{"formula": "isolated GaN(0001) slab of 7 cation planes built from the P6_3mc wurtzite phase", "case": "2×2 cell (35 Å²), OH⁻ on the +P face and H⁺ on the −P face, 3 each, 1 Al-for-Ga substitution(s) in the outermost cation layer at the −P surface", "xc": "r²SCAN+rVV10", "remark": "not checked against measurements; sensitive to the arrangement of H", "doping-induced change in the vacuum level difference (positive polar surface minus negative polar surface) [eV]": 0.10}
{"formula": "isolated slab with 6 metal-atom layers built from bulk P21/c Hf0.5Zr0.5O2 in the (-111) orientation", "case": "Hf and Zr in alternate planes, with 2 H2O taken up on each face, doped with 1 Ti for Hf per 44 Å² cell, dopants in the second cation layer at the face with the higher vacuum level before doping", "xc": "LDA on r²SCAN+rVV10 geometries", "remark": "not checked against measurements; sensitive to the arrangement of H", "ΔE_vac(doped) − ΔE_vac(undoped), both taken as the originally higher-E_vac face minus the originally lower one [eV]": 0.17}